Computed values

Calculations on a neutral Zn-on-Sn antisite (site 2 of 4) in a sheet of MgSn4ZnO6 (36-atom cell) with vdW-DF2 (remark: doubtful) yield an electron affinity χ of 3.22 eV.
With DFT-LDA, we obtain for the (10-10) surface of Zn3SeTe2 (space group P63mc) (7.2 Å film) an electron affinity χ of 3.81 eV.
Calculations on a (110)-oriented Co<sub>2</sub>RhRb<sub>2</sub>S<sub>4</sub> surface (space group Fmmm, orthorhombic) (slab thickness = 7.4 Å) with HSE06 hybrid DFT yield an electron affinity χ of 3.76 eV.
With TM, we obtain for a two-dimensional structure of ZrP<sub>2</sub>O<sub>6</sub>F<sub>2</sub> an electron affinity χ of 3.54 eV.